Within DFT-r2SCAN, a neutral Ga vacancy defect (v(Ga)) (site 4 of 5) in ordered Ga₃.₅Al₀.₅N₃P (Pm) (32-atom cell) is found to have an average outward displacement of the defect's nearest neighbors of 0.112 angstrom and a maximum host-atom displacement of 0.498 angstrom. Ca substituting for La in LaMnF5 (C2/c) (1 in 4) was studied in DFT-r2SCAN (remark: not the ground state), where its cell spin magnetic moment equals 19 μ_B and its maximum spin magnetic moment on a single atom equals 4.143 μ_B. Mn₂PtAg (F222) was studied in optB86b-vdW, where its magnetic moment per atom equals 2.04 μB/atom. Within PET-OMat-S (machine-learned potential), a neutral Sb interstitial in In3AlP2Sb2 (Fmm2) (32-atom cell, from the pure elements) is found to have an E_f of 2.26 eV.